At the PBE level, BaSrZr$_2$O$_6$ [P4/mmm] shows a m$_e$* of 0.51 m_0.